Computed values

| Formula | Symmetry | System | Theory | Remark | Relative energy vs. the R3m ordering with 29% heteroatomic pairs [meV/atom] |
|---|---|---|---|---|---|
| rhombohedral Ga3Al4As7 | R3m, rhombohedral | R3m ordering, 14% unlike pairs | HSE06 | doubtful: it includes the strain energy of another functional's geometry | -0.589 |
| Ga4Al3P7 | R3m | R3m order with 43% unlike pairs | LAK | doubtful: it includes the strain energy of another functional's geometry | 0.379 |
| rhombohedral In4Ga3Sb7 | R3m, rhombohedral | R3m ordering, 43% unlike pairs | PET-OMAD-S (machine-learned potential) | - | 0.188 |
| rhombohedral Mg3Zn4O7 | R3m, rhombohedral | R3m ordering, 14% unlike pairs | MACE-MPA-0 (machine-learned potential) | - | 3.278 |
| rhombohedral Ge7S3Se4 | R3m, rhombohedral | R3m ordering, 43% unlike pairs | PBEsol | - | -0.048 |
| rhombohedral Zn7S4Se3 | R3m, rhombohedral | R3m ordering, 14% unlike pairs | LDA | - | -0.109 |